Calculated properties

Within rev-vdW-DF2, atomic O on Rh (111) pre-dosed with MeCp at 1.9 nm⁻² (periodic surface cell of 1.57 square nanometres) is found to have a nearest surface Rh distance from adsorbate O of 2.00 Å.